Computed values

Formula & Space group & Functional & Result & experiment \\
\hline
La2Cr2CSi2 & I4/mmm & SevenNet-0 (machine-learned potential) & elastic constant C44 18.36 GPa; Poisson's ratio (Hill average) 0.303; longitudinal speed of sound in a polycrystal 3.948 km/s; transverse speed of sound in a polycrystal 2.099 km/s; elastic Debye temperature 262.1 K & - \\
Pd3Cu & P63/mmc & MACE-MPA-0 (machine-learned potential) & elastic constant C44 32.43 GPa; Poisson's ratio (Hill average) 0.362; longitudinal speed of sound in a polycrystal 4.279 km/s; transverse speed of sound in a polycrystal 1.991 km/s; elastic Debye temperature 272.2 K & - \\
GdNiGa & P-62m & SevenNet-0 (machine-learned potential) & elastic constant C44 29.49 GPa; highest zone-centre vibration of the computed cell 187.2 cm⁻¹; Poisson's ratio (Hill average) 0.399; longitudinal speed of sound in a polycrystal 3.711 km/s; transverse speed of sound in a polycrystal 1.520 km/s; elastic Debye temperature 194.3 K & - \\
SrMg2Zn2 & I4/mmm & PET-MAD-S 1.6 (machine-learned potential) & elastic constant C44 26.56 GPa; Poisson's ratio (Hill average) 0.308 & - \\
ScCoNiGe2 & I-4m2 & PET-OMat-S (machine-learned potential) & elastic constant C44 58.11 GPa; Poisson's ratio (Hill average) 0.335; longitudinal speed of sound in a polycrystal 5.250 km/s; transverse speed of sound in a polycrystal 2.615 km/s; elastic Debye temperature 354.4 K & - \\
scheelite zirconium orthogermanate & - & GGA-PBEsol & elastic constant C44 74.24 GPa; Poisson's ratio (Hill average) 0.321; longitudinal speed of sound in a polycrystal 7.538 km/s; transverse speed of sound in a polycrystal 3.874 km/s; elastic Debye temperature 591.8 K & - \\
MgNiO3 & R-3 & MACE-MPA-0 (machine-learned potential) & elastic constant C44 76.63 GPa; Poisson's ratio (Hill average) 0.297; longitudinal speed of sound in a polycrystal 7.463 km/s; transverse speed of sound in a polycrystal 4.009 km/s; elastic Debye temperature 626.7 K & - \\
Nb3VGa2C2 & P3m1 & MACE-MPA-0 (machine-learned potential) & elastic constant C44 107.1 GPa; Poisson's ratio (Hill average) 0.283; longitudinal speed of sound in a polycrystal 6.188 km/s; transverse speed of sound in a polycrystal 3.401 km/s; elastic Debye temperature 468.0 K & - \\
potassium metatantalate & P4mm & GGA-PBEsol & elastic constant C44 99.59 GPa; Poisson's ratio (Hill average) 0.239; longitudinal speed of sound in a polycrystal 7.263 km/s; transverse speed of sound in a polycrystal 4.253 km/s; elastic Debye temperature 602.4 K & KTaO3 (Pm-3m): Poisson's ratio 0.27; KTaO3 (cubic perovskite, Pm-3m): Debye temperature 594 K (from elastic constants) \\
WAu4 & I4/m & MACE-MPA-0 (machine-learned potential) & elastic constant C44 56.03 GPa; highest zone-centre vibration of the computed cell 146.1 cm⁻¹; Poisson's ratio (Hill average) 0.389; longitudinal speed of sound in a polycrystal 3.516 km/s; transverse speed of sound in a polycrystal 1.498 km/s; elastic Debye temperature 195.5 K & - \\
ScIn2N3 & P-3m1 & MACE-MPA-0 (machine-learned potential) & elastic constant C44 77.72 GPa; Poisson's ratio (Hill average) 0.258; longitudinal speed of sound in a polycrystal 6.411 km/s; transverse speed of sound in a polycrystal 3.663 km/s; elastic Debye temperature 522.1 K & - \\
Ti3Ir2NiGa3 & P-62m & MACE-MPA-0 (machine-learned potential) & elastic constant C44 76.39 GPa; Poisson's ratio (Hill average) 0.307; longitudinal speed of sound in a polycrystal 4.830 km/s; transverse speed of sound in a polycrystal 2.549 km/s; elastic Debye temperature 345.9 K & - \\